| Formula | Space group | System | Functional | Remark | Result |
|---|---|---|---|---|---|
| CePd2In6Sn (116) | I4/mmm, No. 139 | - | RPBE | - | E_surf 0.59 J/m^2 |
| HoCu2Ge2 | I4/mmm, No. 139 | - | r²SCAN | 4f moments left out | total magnetic moment per atom 0.00 μB per atom |
| ThHf2N4 | Pnma | (100) surface | r²SCAN | - | E_surf 1.65 J/m^2 |
| Li2SrI4 | C2/m | (31-1) surface | r2SCAN+rVV10 | - | E_surf 0.21 J/m^2 |
| In5Se | C2/m, No. 12 | - | RPBE | +0.37 eV on another face | E_ads of OH (RPBE) 0.08 eV |
| ZnTiN2 | R-3m | - | r²SCAN | - | shear elastic modulus 85 GPa; Young's modulus of elasticity 227 GPa |
| Ag8PbCd15Ga8S32 | P1, No. 1 | - | r2SCANh | - | heat of formation -0.74 eV/atom |
| ThGa2 (105) | I41/amd, No. 141 | - | GGA-PBEsol | - | E_surf 1.45 J/m^2 |